Simulation summary

Sr$_{5}$CaSe$_{6}$ [No. 12] | r2SCAN+rVV10 | constant-volume specific heat (Cv, 298 K) 0.304 J/(g K)
SrMg$_{2}$O$_{3}$ [No. 71] | r2SCAN meta-GGA | constant-volume specific heat (Cv, 298 K) 0.635 J/(g K)
Sr$_{2}$Np$_{2}$O$_{7}$ [No. 11] | r2SCAN meta-GGA | constant-volume specific heat (Cv, 298 K) 0.299 J/(g K)
Sr$_{2}$MnN$_{3}$ [No. 64] | r2SCAN meta-GGA | constant-volume specific heat (Cv, 298 K) 0.438 J/(g K)
CaTa$_{4}$O$_{11}$ [No. 182] | r2SCAN meta-GGA | constant-volume specific heat (Cv, 298 K) 0.318 J/(g K)
rhombohedral BiI$_{3}$ [No. 148] | r2SCAN+rVV10 | constant-volume specific heat (Cv, 298 K) 0.167 J/(g K)
Ga2AlAsTe3 [Cm] | r2SCAN+rVV10 | constant-volume specific heat (Cv, 298 K) 0.263 J/(g K)
Ca$_{2}$LaNbO$_{6}$ [No. 146] | r2SCAN meta-GGA | constant-volume specific heat (Cv, 298 K) 0.494 J/(g K)
beta-HfF$_{4}$ | r2SCAN meta-GGA | constant-volume specific heat (Cv, 298 K) 0.405 J/(g K)
K$_{2}$ZnBr$_{4}$ [No. 4] | r2SCAN+rVV10 | constant-volume specific heat (Cv, 298 K) 0.367 J/(g K)
BaSnSi2O6 [Cmcm] | r2SCAN meta-GGA | constant-volume specific heat (Cv, 298 K) 0.429 J/(g K)
Zn$_{2}$BeO$_{3}$ [No. 44] | r2SCAN meta-GGA | constant-volume specific heat (Cv, 298 K) 0.569 J/(g K)
Zn2WO4 [C2/c] | r2SCAN+U | constant-volume specific heat (Cv, 298 K) 0.362 J/(g K)
SrCaCoF$_{7}$ [No. 62] | r2SCAN+U | constant-volume specific heat (Cv, 298 K) 0.673 J/(g K)
Ge$_{2}$SeS [No. 26] | r2SCAN+rVV10 | constant-volume specific heat (Cv, 298 K) 0.367 J/(g K)
WTe$_{2}$ [No. 160] | r2SCAN+rVV10 | constant-volume specific heat (Cv, 298 K) 0.163 J/(g K)